aqueous cleavage of the Si-O bond of SiF3-OAl(OH)3⁻ (a cluster model of a silicate of Al) by water, 3 further explicit waters, in pure water, associative path by ωB97M-V/C-PCM//B3LYP-D4 (remark: this method missed its lab check; includes the metal's uptake of water; the metal may hold too few waters; forms with a further bridge, which can be much lower, were left out) -> ΔG(INT3, adduct) vs. separated reactants at 25 °C 9.9 kJ mol⁻¹, Gibbs energy of the Si–O bond-forming transition state TS4 referenced to infinitely separated reactants at 25 °C 27.3 kJ mol⁻¹, G_rel of the 4th intermediate (adduct, 25 °C, separated reactants as reference) 20.4 kJ mol⁻¹, ΔG(INT5, adduct) at 25 °C relative to separated reactants 32.6 kJ mol⁻¹, TS6 Gibbs energy vs. free reactants (Si-O bond rupture, 25 °C) 48.2 kJ mol⁻¹, ΔG of the product complex vs. separated reactants (25 °C) 13.6 kJ mol⁻¹